Calculated properties

r²SCAN run on monoclinic Er2Mo3Si4 (P21/c) finished: average Er Bader charge = 1.47 e, average Mo Bader charge = 0.19 e, average Si Bader charge = -0.88 e